First-principles data

Mg3TiRh4 (space group P4/mmm), neutral Mg vacancy (site 1 of 3), 32-atom cell / DFT-PBEsol / density of electronic states g(E) within roughly 0.4 eV on either side of the Fermi level: 0.505 states/eV per atom
Mg<sub>9</sub>LaSc<sub>2</sub> (space group C2/m), neutral point defect V<sub>Mg</sub> (10-fold site), 36 atoms/cell / r2SCAN+SOC / density of electronic states g(E) within roughly 0.4 eV on either side of the Fermi level: 0.859 states/eV per atom
HfNb<sub>2</sub>TiO<sub>8</sub> (space group Pm), neutral point defect V<sub>Nb</sub> (site 2 of 2), 24 atoms/cell / HSEsol / density of electronic states g(E) within roughly 0.4 eV on either side of the Fermi level: 0.361 states/eV per atom
Ca<sub>2</sub>AuZn<sub>4</sub>Si<sub>3</sub> (space group P-4m2), neutral point defect Au<sub>i</sub>, 30 atoms/cell / DFT-r2SCAN / density of electronic states g(E) within roughly 0.4 eV on either side of the Fermi level: 0.212 states/eV per atom
cubic antiperovskite copper palladium nitride, point defect Pt<sub>Pd</sub>, 1/8 substitution / DFT-r2SCAN / density of electronic states g(E) within roughly 0.4 eV on either side of the Fermi level: 0.124 states/eV per atom
A15 Mo<sub>3</sub>Al (space group Pm-3n), point defect Cr<sub>Mo</sub>, 1/24 substitution / DFT-r2SCAN / density of electronic states g(E) within roughly 0.4 eV on either side of the Fermi level: 0.440 states/eV per atom
SrLa<sub>2</sub>InN (space group P4/mmm) / DFT-r2SCAN / density of electronic states g(E) within roughly 0.4 eV on either side of the Fermi level: 0.496 states/eV per atom
Zr<sub>3</sub>Ti<sub>4</sub>As<sub>4</sub> (space group Immm), point defect Ge<sub>As</sub> (8-fold site), x_Ge = 25% / DFT-r2SCAN / density of electronic states g(E) within roughly 0.4 eV on either side of the Fermi level: 0.664 states/eV per atom
CdSnAsSb (space group R3m) / DFT-PBEsol / density of electronic states g(E) within roughly 0.4 eV on either side of the Fermi level: 0.120 states/eV per atom
CrRhPtPd (space group Pm), neutral point defect Pd<sub>Pt</sub>, 32 atoms/cell / DFT-PBEsol / density of electronic states g(E) within roughly 0.4 eV on either side of the Fermi level: 0.981 states/eV per atom / M<sub>tot</sub> per cell: 0.000 μB / largest local magnetic moment (spin contribution): 1.556 μB
Ta4CN (space group C2/m), neutral N interstitial, 36-atom cell / DFT-HSE06 / density of electronic states g(E) within roughly 0.4 eV on either side of the Fermi level: 0.294 states/eV per atom
VW4Si10 (space group Fmmm) / DFT-PBEsol / density of electronic states g(E) within roughly 0.4 eV on either side of the Fermi level: 0.232 states/eV per atom